Calculated properties

[a mean-field microkinetic model on r²SCAN+rVV10//rev-vdW-DF2 (worse than guessing on published processes)] thermal ALD of TiSi2 on Si/Ti-terminated C54-TiSi2(131) (axes a < b < c) from Ti(CH3)2Cp2, then SiH4, then H2, doses: 10 Pa for 2 s then 100 Pa for 10 s then 100 Pa for 10 s, with 5 s purges (remark: this model missed its lab check; the model has no sink for the precursor's carbon, so any that stays limits growth; saturation is unsure, as dense layers rebuild the surface; no growth of TiSi2, with solid SiC favoured; that may be false, as this functional puts deposition too far uphill): net Si growth per cycle (100 °C) = 0.00 atoms/nm², net Ti growth per cycle (100 °C) = 0.00 atoms/nm², net Si growth per cycle (200 °C) = 0.00 atoms/nm², net Ti growth per cycle (200 °C) = 0.00 atoms/nm², net Si growth per cycle (300 °C) = 0.020 atoms/nm², net Ti growth per cycle (300 °C) = 0.0098 atoms/nm²